formula; system; method; remark; QCC C_Q for Zn-67 [MHz]; η (EFG)
amorphous InGaZnO4 of low density (5.53 g/cm³); Zn atom (bonded to 5 O at 1.91 to 2.41 Å), defect-free, quenched sample 1; DFT (r2SCAN); "such values missed their lab check; a learned potential made the glass"; -18.8; 0.63